Calculated properties

According to r2SCAN, rhombohedral Al2SbAs (#160) has an ε_elec from r2SCAN of 9.36.